r²SCAN+rVV10 predicts that tetragonal TlInSe2 [I4/mcm] has a shear modulus of elasticity of 16 GPa and an elastic modulus (E) of 42 GPa. r2SCAN predicts that InSn3Sb [C2/m] has a shear modulus of elasticity of 23 GPa and an elastic modulus (E) of 59 GPa. r²SCAN+rVV10 gives LiCa2BiO [P4/mmm] a shear modulus of elasticity of 48 GPa and an elastic modulus (E) of 114 GPa. r2SCAN gives Zn2SnGeP4 [I-4] a shear modulus of elasticity of 49 GPa and an elastic modulus (E) of 121 GPa. Experiment gives InSb (zincblende, F-43m) a shear modulus of 24.2 GPa (isotropic polycrystal average) and a Young's modulus of 61.9 GPa (isotropic polycrystal average). r²SCAN+rVV10 gives InSb [Pa-3] a shear modulus of elasticity of 24 GPa and an elastic modulus (E) of 61 GPa. r²SCAN+U+rVV10 predicts that Cu3Re2O10 [P-1] has a shear modulus of elasticity of 13 GPa and an elastic modulus (E) of 33 GPa. r2SCAN gives YFeRhSi2 [P4/nmm] a shear modulus of elasticity of 85 GPa and an elastic modulus (E) of 210 GPa. r2SCAN predicts that FeNiP [P-62m] has a shear modulus of elasticity of 78 GPa and an elastic modulus (E) of 203 GPa. r2SCAN gives Co2Pd2GaAs [Amm2] a shear modulus of elasticity of 41 GPa and an elastic modulus (E) of 113 GPa. r2SCAN predicts that Mn3AlB [Pm-3m] has a shear modulus of elasticity of 88 GPa and an elastic modulus (E) of 203 GPa. r2SCAN predicts that Mg2NiTi5N8 [C2/m] has a shear modulus of elasticity of 177 GPa and an elastic modulus (E) of 428 GPa. r2SCAN gives YMnNiGe2 [P4/nmm] a shear modulus of elasticity of 59 GPa and an elastic modulus (E) of 148 GPa.